Calculated properties

compound	case	functional	remark	⁹¹Zr quadrupole coupling constant C_Q [MHz]	quadrupolar asymmetry parameter η_Q	net unpaired spin inside the atomic Voronoi polyhedron [electrons]	spin-up minus spin-down s occupation in the atom's PAW sphere [electrons]	atomic d spin population ρ_d (PAW sphere) [electrons]
monoclinic ZrO₂	Ge_Zr-Ti_Zr complex, charge +1, spin 1/2, about C1 symmetry, nucleus: Zr with 7 O at 2.02 to 2.32 Å, 2.23 Å from the atom with the most spin	HSE06	a lower, rearranged state exists	-29.7	0.51	-0.007	-0.002	-0.006